formula & space group & system & method & remark & surface energy [J/m²] \\
\hline
Cu4Zn5 (100) & No. 139 & 7.9 Å thick film & r2SCAN & - & 1.59 \\
Ta2VO6 (11-20) & No. 162 & 5.2 Å thick film & r2SCAN & - & 1.43 \\
K2Pb2Ge2O7 (10-10) & No. 147 & 10.0 Å thick film & r²SCAN+rVV10 & - & 0.79 \\
SrHOBr (010) & No. 12 & 8.5 Å thick film & r2SCAN & - & 0.44 \\
Al6P5Sb (100) & No. 5 & 11.8 Å thick film & r²SCAN+D3(BJ) & - & 1.16 \\
ScPtCu (100) & No. 107 & 8.4 Å thick film & r2SCAN & - & 1.80 \\
Pd2Au3CuSn6 (110) & No. 12 & 4.1 Å thick film & PBEsol & - & 0.81 \\
LaPdCuGa (11-20) & No. 160 & 4.3 Å thick film & AM05 & doubtful: it includes the strain energy of another functional's geometry & 1.30 \\
BaAgZn2 (11-20) & No. 166 & 6.7 Å thick film & optB88-vdW & doubtful: it includes the strain energy of another functional's geometry & 0.67 \\
TiV3 (100) & No. 129 & 6.0 Å thick film & MEAM (force field) & - & 2.79 \\
Y3Au2Zn3 (110) & No. 63 & 8.1 Å thick film & HSE12 & doubtful: it includes the strain energy of another functional's geometry & 1.30 \\
CsVCl6 & C2/m & (010) surface, 6.9 Å film & WC & doubtful: it includes the strain energy of another functional's geometry & 0.04 \\
HfZr3NbN5 (110) & No. 107 & 4.5 Å thick film & HSE06 & doubtful: it includes the strain energy of another functional's geometry & 1.54 \\
RuNi (11-20) & No. 156 & 3.9 Å thick film & MACE-MPA-0 (machine-learned potential) & - & 2.47 \\
Co4Cu & I4/m & (100) surface, 8.2 Å film & PBEsol & - & 2.85 \\
MgHf4N5 (110) & No. 87 & 10.0 Å thick film & r²SCAN+D3(BJ)-ATM & doubtful: it includes the strain energy of another functional's geometry & 2.80 \\